Computed values

ωB97M-V//ωB97X-D3(BJ) predicts that gaseous Mg(OH)(hfac) (name: (hexafluoroacetylacetonato)(hydroxo)magnesium) has a C 2p character of the excess-electron orbital in the relaxed anion of 62 %, an O 2p character of the excess-electron orbital in the relaxed anion of 28 %, a F 2p character of the excess-electron orbital in the relaxed anion of 5 %, an added-electron orbital character not attributable to occupied free-atom shells (geometry-optimized anion) of 4 % and an rms radius of the added electron's orbital at the anion equilibrium geometry of 2.0 Å.